DFT results

We ran PET-OMat-S+D3(BJ) (machine-learned potential) on Hf3Br2Cl4 (P3m1, #156) and found that its average volume per atom is 22.1 Å³/atom. We ran rVV10 on C6H12As2O8 (P-1, #2) and found that its average volume per atom is 11.1 Å³/atom. When Ag2AuAl (P4/mmm, #123) is calculated with AM05, the electronic density of states near the Fermi level (within about 0.2 eV) is 0.285 states/eV per atom, the mean Fermi speed is 9.398 10⁵ m/s, the Voigt–Reuss–Hill shear modulus is 26.73 GPa, the polycrystalline Young's modulus (Hill) is 74.93 GPa, the elastic tensor component C11 is 167.7 GPa and the elastic tensor component C12 is 92.37 GPa. When Na2ScFeO4 (P2/m, #10) is calculated with DFT (r2SCAN), the total magnetic moment per atom is 0.62 μB/atom.